Computed values

r²SCAN on r²SCAN+rVV10 geometries run on unsupported (100) nanosheet comprising 6 cationic layers of orthorhombic Pca21-Hf0.5Zr0.5O2, P along c, Hf/Zr alternating planes, 1×2, bare, 1×Zn_Hf and 1×V_O per 51 Å² cell, dopants in cation layer 2 from the undoped film's lower-vacuum-level face (remark: the same calculation in r2SCAN+rVV10 missed its lab check; the doped film is only metastable with the dopants in the middle; includes a rearrangement of a face with the dopants in the middle) finished: segregation energy from the film's middle (negative if favorable) = -0.472 eV per Zn